Calculated properties

We ran r2SCAN on monoclinic Na<sub>3</sub>Li<sub>2</sub>AgCl<sub>6</sub> (C2/m, #12) and found that its energy offset between the first and second valence bands is 0.02 eV.